Computed values

Task: estimate the PBEsol result for Nb₂GaP (R-3m).
Answer: elastic stiffness coefficient c13 118.7 GPa, elastic stiffness coefficient c33 190.5 GPa, elastic stiffness coefficient c44 89.20 GPa, orientationally averaged unscreened plasma frequency 4.582 eV, ab-plane unscreened plasma frequency 4.469 eV and ω_p ∥ c 4.798 eV

Task: estimate the PBEsol result for CsIrTe₂ (R-3m).
Answer: elastic stiffness coefficient c13 28.88 GPa, elastic stiffness coefficient c33 57.19 GPa, elastic stiffness coefficient c44 25.28 GPa, isotropic Poisson ratio (VRH) 0.266, speed of sound (longitudinal, polycrystalline) 3.276 km/s and aggregate shear-wave velocity V_S 1.851 km/s